We ran DFT (r2SCAN) on Ga2TaSbO8 (No. 65) and found that its 1D u_rms(Ga) at 0 K is 0.036 Å, its 1D u_rms(Ta) at 0 K is 0.029 Å, its 1D u_rms(Sb) at 0 K is 0.029 Å and its 1D u_rms(O) at 0 K is 0.052 Å.

When ZrSnTe (No. 129) is calculated with DFT (r2SCAN), the 1D u_rms(Zr) at 0 K is 0.037 Å, the 1D u_rms(Sn) at 0 K is 0.035 Å and the 1D u_rms(Te) at 0 K is 0.035 Å.